DFT results

Compound & Space group & System & Functional & Remark & Result \\
\hline
Mg2C3 (dimagnesium tricarbide) & C2/m & tungsten atom occupying a magnesium lattice site (W_{Mg}), substitution level 1/16 & BEEF-vdW & doubtful: the cell isn't fully relaxed & computed energy gap between occupied and unoccupied states 0.000 eV \\
ZnMn3O7 (zinc manganese oxide) & R-3 & neutral oxygen vacancy (V_{O}) (next to 3 Mn), 44-atom simulation cell & DD-PBE0 & not the ground state & computed energy gap between occupied and unoccupied states 1.466 eV; total magnetic moment per cell 38 μ_B; maximum spin magnetic moment on a single atom 3.255 μ_B \\
pyrite-type magnesium dioxide & - & ruthenium atom occupying a magnesium lattice site (Ru_{Mg}), substitution level 1/8 & BEEF-vdW & - & computed energy gap between occupied and unoccupied states 0.498 eV \\
stannite Cu2CdSnTe4 & - & aluminum atom occupying a cadmium lattice site (Al_{Cd}), substitution level 1/4 & PBEsol & - & computed energy gap between occupied and unoccupied states 0.000 eV \\
Ac2CoSnO6 (actinium cobalt tin oxide) & C2/m & neutral cobalt-on-actinium antisite defect (Co_{Ac}), 30-atom simulation cell & PBEsol & not the ground state & computed energy gap between occupied and unoccupied states 0.000 eV \\
chalcopyrite CdGeAs2 & I-42d & Cr substituting for Ge, 12.5% Cr & PBEsol & - & computed energy gap between occupied and unoccupied states 0.138 eV \\
hexagonal InGaO3 & - & phosphorus atom occupying a gallium lattice site (P_{Ga}), 25% P substitution & MS2 & - & computed energy gap between occupied and unoccupied states 0.000 eV \\
Cd5Hg3Se4Te4 & Pm & phosphorus atom occupying a tellurium lattice site (P_{Te}) (site 1 of 4), substitution level 1/8 & vdW-DF-C09 & - & computed energy gap between occupied and unoccupied states 0.000 eV \\